Q: What does r²SCAN+rVV10 give for I-43d Th3Sb4(110) on Fd-3m Si(110)?
A: The work of separation is 1.71 J/m², the shortest distance across is 2.52 Å and the interface dipole is -0.664 eV.